DFT results

Within DFT-LDA, HfMoSi2C4 in P3m1 is found to have a DOS near E_F (about ±0.2 eV) of 0.307 states/eV per atom.
Within SG4, ScWMo4 in C2/m is found to have a DOS near E_F (about ±0.2 eV) of 0.668 states/eV per atom.
Nb2Ni7 in C2/m was studied in BEEF-vdW, where its DOS near E_F (about ±0.2 eV) equals 0.765 states/eV per atom.
Mn2MoN in R3m ((11-20) in-plane biaxial strain of +2%, no out-of-plane cell relaxation) was studied in DFT (r2SCAN), where its DOS near E_F (about ±0.2 eV) equals 0.758 states/eV per atom, its mean magnitude of the group velocity on the Fermi surface equals 2.663 10⁵ m/s, its spin polarisation near the Fermi level equals -5.79 % and its maximum local spin moment equals 2.937 Bohr magnetons.
Ni3Au2Zn3 in P-4m2 (-0.75% [001] uniaxial strain) was studied in revTPSS, where its DOS near E_F (about ±0.2 eV) equals 0.363 states/eV per atom, its E(ε) − E(0) equals 0.484 meV/atom and its uniaxial stress (tension positive) equals -0.706 GPa.
Within LAK, TiPt3Al5 in Imm2 (+2% [100] uniaxial strain) is found to have a DOS near E_F (about ±0.2 eV) of 0.523 states/eV per atom.
Within hybrid DFT (HSE06), NiSi in Pmmn (+5.4% shear strain between [010] and [100]) is found to have a DOS near E_F (about ±0.2 eV) of 0.191 states/eV per atom and a mean magnitude of the group velocity on the Fermi surface of 7.985 10⁵ m/s.
W2Ge3 in C2/m was studied in DFT (r2SCAN), where its DOS near E_F (about ±0.2 eV) equals 0.384 states/eV per atom.
Within rVV10, CrRhTe in Cmcm (at 4 GPa) is found to have a DOS near E_F (about ±0.2 eV) of 0.505 states/eV per atom, a VRH shear modulus G of 54.39 GPa, a Young's modulus E in the Hill approximation of 134.5 GPa and a Hill-averaged Poisson ratio of 0.237.
Within DFT (r2SCAN), Pt2Pd3Ni3 in Pmmm (same cell size and shape as Fe2Pd3Ni3) is found to have a DOS near E_F (about ±0.2 eV) of 0.988 states/eV per atom, a spin polarisation near the Fermi level of -56.63 % and a maximum local spin moment of 0.961 Bohr magnetons.
Within DFT (r2SCAN), Cu3Au-type PtCu3 ((110) in-plane biaxial strain of +2%, no out-of-plane cell relaxation) is found to have a DOS near E_F (about ±0.2 eV) of 0.415 states/eV per atom, an E(ε) − E(0) of 12.40 meV/atom and a mean in-plane stress (negative in compression) of 7.574 GPa.
Within SCAN+rVV10, NpFe2Si2 in I4/mmm is found to have a DOS near E_F (about ±0.2 eV) of 0.668 states/eV per atom, a spin polarisation near the Fermi level of 36.32 % and a maximum local spin moment of 3.032 Bohr magnetons.
Within WC, La3SnN2 in I4/mmm is found to have a DOS near E_F (about ±0.2 eV) of 0.601 states/eV per atom.
SrCu2GeSb2 in P-3m1 was studied in DFT (PBEsol), where its DOS near E_F (about ±0.2 eV) equals 0.139 states/eV per atom.
Within HISS, Zr2SnB in R-3m is found to have a DOS near E_F (about ±0.2 eV) of 0.216 states/eV per atom.
AsGa3N4 in Pmm2 (on the lattice of InGa3N4) was studied in MS-B86bl, where its DOS near E_F (about ±0.2 eV) equals 0.130 states/eV per atom.
Within BEEF-vdW, Cu3BS4 in I-42m is found to have a DOS near E_F (about ±0.2 eV) of 0.666 states/eV per atom.
Within DFT (r2SCAN), Pd2Au2Sn in P3m1 is found to have a DOS near E_F (about ±0.2 eV) of 0.372 states/eV per atom.
Rb2TiH5 in P4/mmm was studied in DFT (r2SCAN), where its DOS near E_F (about ±0.2 eV) equals 0.219 states/eV per atom, its spin polarisation near the Fermi level equals 100 % and its maximum local spin moment equals 0.776 Bohr magnetons.
Within GFN1-xTB (tight binding), SnSi4CGe4 in I-4m2 (sheared by +4.5% between the [110] and [001] axes) is found to have a DOS near E_F (about ±0.2 eV) of 0.060 states/eV per atom, an E(ε) − E(0) of 5.225 meV/atom and a shear stress of 1.722 GPa.
Within rMS-RPBEl, Ta3W2Mo3 in Imm2 is found to have a DOS near E_F (about ±0.2 eV) of 0.521 states/eV per atom.
Within DFT (r2SCAN), In2Al2PAs3 in Cmmm (at 2 GPa) is found to have a DOS near E_F (about ±0.2 eV) of 0.435 states/eV per atom.
Cu2AuTe6 in P-31m was studied in DFT (r2SCAN), where its DOS near E_F (about ±0.2 eV) equals 0.490 states/eV per atom.
Within DFT (r2SCAN), CoPdS3 in R3c is found to have a DOS near E_F (about ±0.2 eV) of 0.605 states/eV per atom.